Calculated properties

hexagonal La2O3 [P-3m1], Ti on La's site, net spin 0 μB at charge +1 and 1 μB at charge 0
functional: r2SCAN meta-GGA
remark: the host also self-traps holes; such barriers missed their lab check, and real ones can be far lower
classical capture barrier from the configuration-coordinate curves (hole capture at charge 0): 1.26 eV

bixbyite In2O3 [Ia-3], Te on O's site, net spin 0 μB at charge +2 and 1 μB at charge +1
functional: HISS
remark: one charge is never the lowest (negative U); the host also self-traps holes; such barriers missed their lab check, and real ones can be far lower
classical capture barrier from the configuration-coordinate curves (hole capture at charge +1): 0.47 eV

m-HfO₂, Ba–F complex (Ba(Hf)–F(O)), O site with Hf coordination number 3 and average bond distance 2.08 Å, supercell moment 1 μB for charge -2, 0 μB for charge -3
functional: DD-r²SCAN
remark: it has rearranged away from the named sites; one charge is never the lowest (negative U); such barriers missed their lab check, and real ones can be far lower
classical capture barrier from the configuration-coordinate curves (electron capture at charge -2): 0.04 eV
Marcus capture barrier (electron capture at charge -2): 0.04 eV

hafnon (HfO₄Si), Cu substituting for Hf (Cu(Hf)), total magnetic moment 1 μB for q = -2 and 0 μB for q = -3
functional: HSE06 hybrid DFT
remark: such barriers missed their lab check, and real ones can be far lower
classical capture barrier from the configuration-coordinate curves (electron capture at charge -2): 0.26 eV
Marcus capture barrier (electron capture at charge -2): 0.23 eV